Q: What does DFT (r2SCAN) give for the Nb2S3(20-1) surface [P2_1/m] (terminated by S over a half layer of S, a half layer of Nb and 2 Nb)?
A: The E_vac − EF is 5.07 eV.

Q: What does DFT (r2SCAN) give for the In2Mg2Ca2N(001) surface [I4_1/amd] (terminated by Mg over In)?
A: The E_vac − EF is 3.88 eV.

Task: estimate the DFT (r2SCAN) result for the A15 GaV3(111) surface (terminated by a half layer of V over Ga).
Answer: E_vac − EF 3.98 eV

Q: What does DFT (r2SCAN) give for the (010) surface of BaRuO4F [P-1] (ending in O over O)?
A: The E_vac − EF is 5.93 eV.